First-principles data

## trigonal O2 Sn1 Zn1 in P3m1
HSEsol results
computed band gap: 0.68 eV

## rhombohedral Hf2 O8 Si1 Zr1 in R3m, lattice fixed to that of Hf2ZrTiO8
PBE results
computed band gap: 2.45 eV

## monoclinic Ba2 Hf1 O12 Sc4 Zr1 in Pm
HSE03 results
computed band gap: 4.77 eV

## monoclinic Ge1 Si5 in C2/m, +1% [010] uniaxial strain
HSE06 results
computed band gap: 1.07 eV

## cubic STO in Pm-3m, Pmmm initial structure
PBE0 results
computed band gap: 4.18 eV
experiment: band gap = 3.2 eV (bulk)

## cubic In1 Pt1 Tl1 in F-43m, lattice fixed to that of PtInAl
PBE results
computed band gap: 0.00 eV

## cubic Ag2 Br1 Cl1 in Fd-3m
GFN1-xTB (tight binding) results
computed band gap: 1.82 eV

## monoclinic K1 Li1 Nb1 O6 Ta1 in C2
PBE results
computed band gap: 3.69 eV

## T′-phase neodymium cuprate, ε_biax = -3% in the (001) plane
r2SCAN results
computed band gap: 0.00 eV

## trigonal Mo1 N5 Ta2 W2 in P3m1, ε_biax = +2.4% in the (0001) plane
PBEsol results
computed band gap: 0.00 eV

## Ge1 S1 Se1, 2D slab, biaxially strained in plane by +1.6%
HSE06 results
computed band gap: 0.89 eV

## monoclinic Hf2 Nb1 O8 Zr1 in P2
SCAN results
computed band gap: 0.00 eV

## PbMgSSe in Amm2
rev-vdW-DF2 results
computed band gap: 0.31 eV

## Ge1 Se2 Sn1, 2D slab, -1% uniaxial strain along the shortest lattice vector
HSE06 results
remark: doubtful: the k-points may have missed a band edge, or a crossing of bands
computed band gap: 1.44 eV

## Hf1 Se4 Zr1, 2D slab, biaxially strained in plane by +0.8%
HSE06@PBE results
computed band gap: 1.36 eV

## rhombohedral BTO, (10-10) plane strained biaxially by +1.6%, remaining dimensions unchanged
PBE results
computed band gap: 2.71 eV
experiment: unstrained BaTiO3 (perovskite, P4mm): band gap = 3.22 eV